Crystal & Symmetry & System & Functional & V/N [Å³ per atom] \\
\hline
Ti2ScN3 & P-3m1, #164 & - & PBEsol & 9.8 \\
CdAs2 (cadmium diarsenide) & I4122, #98 & +0.8% uniaxial deformation along [001] & HSE06 & 25.6 \\